C (space group Fd-3m), Sn on C's site next to a vacancy of C, charge +1, spin 1/2, about C2h symmetry, nucleus: C with 4 C at 1.51 to 1.55 Å, 1.51 Å from the atom with the most spin, mean of 2 alike by DFT-HSE06 → ¹³C Fermi contact term a -8.93 MHz, ¹³C anisotropic hyperfine parameter b (A∥ = a + 2b) 0.76 MHz, spin density integrated over the atom's Voronoi cell -0.001 electrons, integrated s spin density inside the atomic PAW sphere -0.001 electrons, p-projected spin magnetization within the atom's PAW sphere -0.004 electrons